silicon dangling bond backed by one germanium, one oxygen and one silicon atom near the interface of HfO2/SiO2 on Si0.5Ge0.5(001) strained to the silicon lattice, 0.7 Å into the Si0.5Ge0.5 from interface 1, the upper (001) face of Si0.5Ge0.5 against SiO2, total charge 0, reaction: Si• + NH3 → Si-NH2 + H / HSE (remark: one path at one site in one model; the released atom ends up bonded, not free; more than one step, with one saddle converged; not checked against measurements) / transition-state energy, E_TS, with the bare neutral dangling bond and NH3 in the gas phase as the energy zero: 1.19 eV
Si DB backed by three C atoms near the 4H-SiC(0001)/Al2O3 interface, 0.8 Å into the 4H-SiC from interface 1, the Si face, (0001), of 4H-SiC against Al2O3, total charge 0, reaction: Si• + NH3 → Si-NH2 + H / RPBE (remark: one path at one site in one model; an end point may not be fully relaxed; more than one step, with one saddle converged; not checked against measurements) / transition-state energy, E_TS, with the bare neutral dangling bond and NH3 in the gas phase as the energy zero: 1.61 eV
near-interface Si dangling bond (back bonds: 2 Si, 1 O) in Al2O3 on Si(001), 0.6 Å into the Si from interface 2, the lower (001) face of Si against Al2O3, total charge 0, reaction: Si• + NH3 → Si-NH2 + H / LC-ωPBE (remark: one path at one site in one model; the bonds that change differ from those named; the released atom ends up bonded, not free; not checked against measurements) / transition-state energy, E_TS, with the bare neutral dangling bond and NH3 in the gas phase as the energy zero: 1.09 eV / E_FS − E(DB⁰) − E(NH3, gas): -0.12 eV
As dangling bond (backed by three Ga) near the interface of HfO2 on GaAs(110), 1.2 Å into the GaAs from interface 2, the lower (110) face of GaAs against HfO2, total charge 0, reaction: As• + NH3 → As-NH2 + H / RPBE (remark: one path at one site in one model; the released atom ends up bonded, not free; more than one step, with one saddle converged; not checked against measurements) / transition-state energy, E_TS, with the bare neutral dangling bond and NH3 in the gas phase as the energy zero: 2.72 eV